Simulation summary

1. GeH$_4$/C54-TiSi$_2$(001) adsorption system with a bare substrate, not dissociated, surface concentration 0.64E14 cm-2: RPBE (remark: partly dissociated, with a bond stretched by over 18%; the thin slab distorts; the surface is metastable, as it has a lower form; at best metastable, as a reacted form is lower in r2SCAN+rVV10) shortest bond length between an H atom of the adsorbate and an Ti atom of the surface 1.90 Å
2. atomic H adsorbed on bare TiN(111), ending in Ti, 1.08/nm² coverage: r2SCAN+rVV10 (remark: the slab's magnetism is unchecked; the slab's magnetism is probably much exaggerated) shortest bond length between an H atom of the adsorbate and an Ti atom of the surface 1.98 Å